Calculated properties

At the HSE06 level, substitutional zinc on the gallium site next to a nitrogen-site vacancy in wurtzite gallium nitride (space group P6_3mc) (minimum-energy configuration at every charge state) (remark: its two charges lie on unlike sites or axes; not checked against measurements) shows a (0/2+) level relative to the valence band maximum of 0.91 eV, a pressure coefficient of the energy separation from the VBM up to the (+2/0) level of -38 meV/GPa and a rate of change with pressure of EC − ET for the (+2/0) level of 76 meV/GPa.

At the DD-RSH-CAM level, substitutional manganese on the boron site in Al7BN8 (space group Cm) (atomically ordered alloy) (remark: less sure for a partly filled d or f shell; this method missed its lab check) shows a (0/+) level relative to the valence band maximum of 0.81 eV, a (0/+) level's depth below the conduction band minimum of 5.08 eV, a (-/0) level relative to the valence band maximum of 1.91 eV and a (-/0) level's depth below the conduction band minimum of 3.99 eV.

According to G₀W₀@r2SCAN + r2SCAN relaxation energies, the phosphorus interstitial in InAl3As4 (space group P-43m) (atomically ordered alloy) (remark: a lower state may be missing; not converged with the cell's size; not checked against measurements) has a (-/+) level relative to the valence band maximum of 1.35 eV.

At the r2SCAN level, substitutional barium on the hafnium site next to substitutional sulfur on the oxygen site in monoclinic hafnium oxide (space group P2_1/c) (minimum-energy configuration at every charge state) (remark: its two charges lie on unlike sites or axes; not checked against measurements) shows a (0/2+) level relative to the valence band maximum of 1.52 eV, a pressure coefficient of the energy separation from the VBM up to the (+2/0) level of -1 meV/GPa and a rate of change with pressure of EC − ET for the (+2/0) level of 6 meV/GPa.

At the G₀W₀@r2SCAN + r2SCAN relaxation energies level, the ruthenium interstitial in InAl3P4 (space group P-43m) (atomically ordered alloy) (remark: a lower state may be missing; less sure for a partly filled d or f shell; a charge may not be stable; the host's gap may be too narrow; not converged with the cell's size; not checked against measurements) shows a (2-/-) level relative to the valence band maximum of 2.29 eV.

According to DD-RSH-CAM, Na on Ga's site in β-Ga2O3 (space group C2/m) (on the 4i site with 6 O neighbours at a mean 1.99 Å) (remark: the host's gap may be too wide) has a (+/4+) level relative to the valence band maximum of 1.17 eV, a (+/4+) level's depth below the conduction band minimum of 4.55 eV, a (0/+) level relative to the valence band maximum of 1.91 eV, a (0/+) level's depth below the conduction band minimum of 3.82 eV, a (-/0) level relative to the valence band maximum of 2.52 eV and a (-/0) level's depth below the conduction band minimum of 3.21 eV.

According to HSE06, Hg on Ti's site in rutile TiO2 (space group P42/mnm) (net spin 0 μB at charge +2 and 1 μB at charge +1) (remark: one charge is never the lowest (negative U); depends on the cell's size) has a (+/2+) level relative to the valence band maximum of 0.91 eV and a (+/2+) level's depth below the conduction band minimum of 2.51 eV.

At the HSE06 level, a substitutional indium dopant next to the nickel interstitial in silicon-I (minimum-energy configuration at every charge state) shows a (0/+) level relative to the valence band maximum of 0.12 eV, a pressure coefficient of the energy separation from the VBM up to the (+1/0) level of 3 meV/GPa and a rate of change with pressure of EC − ET for the (+1/0) level of -20 meV/GPa.

At the HSE06 level, Hf substituting for B in free-standing single-layer h-BN (remark: such values missed their lab check) shows a (0/+) level relative to the valence band maximum of 1.92 eV and a (+1/0) charge transition level relative to the vacuum level of -4.65 eV.

According to r2SCAN with HSE06 band edges + a polaron self-interaction correction, substitutional strontium on the gallium site in luzonite Ga3AlAs4 (space group P-43m) (atomically ordered alloy) (remark: may be too deep; this method missed its lab check) has a (-/0) level relative to the valence band maximum of 0.52 eV and a (-/0) level's depth below the conduction band minimum of 1.16 eV.

According to r2SCAN with HSE06 band edges, substitutional cadmium on the titanium site in macedonite (lead titanate) (remark: the host's gap is unsure; the carriers probably lie mostly on the host's atoms) has a (2-/0) level relative to the valence band maximum of 0.30 eV and a (2-/0) level's depth below the conduction band minimum of 2.75 eV.

At the r2SCAN level, substitutional vanadium on the tin site in cassiterite (tin dioxide) (minimum-energy configuration at every charge state) (remark: one charge would lose its carrier to a band; not checked against measurements) shows a (-/0) level relative to the valence band maximum of 2.31 eV, a pressure coefficient of the energy separation from the VBM up to the (0/-1) level of 27 meV/GPa and a rate of change with pressure of EC − ET for the (0/-1) level of 26 meV/GPa.

At the HSE06 level, substitutional magnesium on the gallium site next to an arsenic-site vacancy in zincblende gallium arsenide (minimum-energy configuration at every charge state) (remark: the spin is unsure) shows a (2-/-) level relative to the valence band maximum of 1.07 eV, a pressure coefficient of the energy separation from the VBM up to the (-1/-2) level of -18 meV/GPa and a rate of change with pressure of EC − ET for the (-1/-2) level of 135 meV/GPa.

According to DD-RSH-CAM, substitutional niobium on the barium site in tetragonal perovskite barium titanate (remark: the perfect host is probably unstable at 0 K; less sure for a partly filled d or f shell) has a (2+/3+) level relative to the valence band maximum of 2.85 eV, a (2+/3+) level's depth below the conduction band minimum of 1.46 eV, a (+/2+) level relative to the valence band maximum of 3.65 eV and a (+/2+) level's depth below the conduction band minimum of 0.67 eV.

At the r2SCAN level, Cr on Mg's site in MgO (space group Fm-3m) (net spin 2 μB at charge +2 and 3 μB at charge +1) (remark: this method missed its lab check) shows a (+/2+) level relative to the valence band maximum of 0.18 eV and a (+/2+) level's depth below the conduction band minimum of 5.51 eV.

At the HSE06 level, Si on Se's site in free-standing monolayer 1T-ZrSe2 (remark: a shallow level, mostly set by the cell's size; depends on the cell's size; such values missed their lab check) shows a (+/2+) level relative to the valence band maximum of 0.76 eV, a (+/2+) level's depth below the conduction band minimum of 0.44 eV and a (+2/+1) charge transition level relative to the vacuum level of -5.42 eV.